Computed values

At the PBE0 level, IrSb3 (space group Im-3) (on the r2SCAN structure) shows a theoretical bandgap of 1.25 eV.

In the lab, AgI (F-43m) shows a band gap of 2.8 eV (zincblende). At the PBE+D3 level, zinc-blende AgI shows a theoretical bandgap of 1.34 eV.